Calculated properties

WGeSi2O8 [Pmmm] by PET-OMat-S (machine-learned potential) (remark: without LO-TO splitting) => highest zone-center phonon frequency 910 cm-1
ReSSe [P-3m1] by optB88-vdW => lowest optical phonon at the zone centre (negative if imaginary) 26.79 cm⁻¹
tin (Sn) [Ia-3], uniaxial [001] strain of +2% by PBE => density of states within about 0.2 eV of the Fermi level 0.291 states/eV per atom
selenium (Se) [Pm-3m] by PBE+SOC => density of states within about 0.2 eV of the Fermi level 0.506 states/eV per atom, mean Fermi velocity 15.23 10⁵ m/s